r²SCAN gives Sc2CoAgC (space group P4/mmm) a shear modulus G of 70.4 GPa, an E of 178 GPa, a Poisson's ratio of 0.26, a crystal density of 5.80 g/cc, a hydrostatic bulk modulus of 123 GPa and an elastic anisotropy index Aᵁ of 0.82.

r²SCAN gives Na2RuCl6 (space group P21/c, monoclinic) an average atomic basin volume of sodium from Bader analysis of 9.7 Å³, an average atomic basin volume of ruthenium from Bader analysis of 12.5 Å³ and an average atomic basin volume of chlorine from Bader analysis of 29.9 Å³.

r2SCAN+rVV10 gives Ba2MnP2 (space group Ibam, orthorhombic) an electron effective mass along c of 0.25 mₑ, an electron effective mass m_e* along the b direction of 0.81 mₑ and an electron effective mass along the a axis of 0.81 mₑ.

r²SCAN predicts that Sc6Ni16Al7 (space group Fm-3m) has a formation enthalpy of -0.6 eV/atom.